With r²SCAN, we obtain for spinel magnesium orthogermanate an electron density-of-states effective mass of 0.35 mₑ, a hole DOS mass of 8.11 mₑ, a smallest splitting between the lowest and next conduction bands near the conduction band minimum of 1.45 eV, a m*e along the lightest axis of 0.36 mₑ, a largest principal value of the conduction-band effective mass tensor of 0.36 mₑ and a splitting between the spin-up and spin-down conduction band minima of 0.00 eV.
Calculations on ZnCd₄Te₅ [R3m] with r2SCAN+rVV10 yield an electron density-of-states effective mass of 0.10 mₑ, a hole DOS mass of 1.29 mₑ, a smallest splitting between the lowest and next conduction bands near the conduction band minimum of 0.61 eV, a m*e along the lightest axis of 0.10 mₑ, a largest principal value of the conduction-band effective mass tensor of 0.12 mₑ and a splitting between the spin-up and spin-down conduction band minima of 0.00 eV.
Calculations on GaScO₃ [C2/m] with r2SCAN, without spin-orbit coupling, at 300 K yield an electron density-of-states effective mass of 0.48 mₑ and a hole DOS mass of 5.66 mₑ.